First-principles data

amorphous InGaZnO4 (cooled at 3 K/ps), O atom (bonded to 1 In and 2 Ga; 3.18 Å from the defect) at an O vacancy (charge 0; the missing O was bonded to 3 In; nearest metals In at 1.7 Å, In at 2.1 Å, In at 2.4 Å, Ga at 2.9 Å and Ga at 3.5 Å) by LAK on r2SCAN geometries (remark: such values missed their lab check; a learned potential made the glass) -> ¹⁷O C_Q 4.52 MHz